Crystal & System & Method & Remark & Result \\
\hline
OH-terminated α-cristobalite SiO$_{2}$(101) bearing 4.9 single Si–OH groups per square nanometer & C atom (in C10H24MoN3; bonded to 3 H and N; one of 2 alike) of the adsorbed product of the step O-H* + Mo(NtBu)2(NMe2)2 → O-Mo(NtBu)2(NMe2)* + HNMe2, coverage 0.61 per nm² & r2SCAN ΔSCF on r2SCAN+rVV10 geometries & its lab check passed, but had no case like this; the product may have lower forms & C 1s binding energy (referenced to the vacuum level of the adsorbate-free surface, calibrated to one measured line) 291.23 eV \\
bare Ru(0001) & C atom (bonded to H and 2 O) of intact adsorbed HCOOH, coverage 0.99 per nm² & r2SCAN ΔSCF on r2SCAN+rVV10 geometries & at best metastable, as a reacted form is lower & C 1s BE (vs. E$_{F}$, one-point calibration to experiment) 287.43 eV \\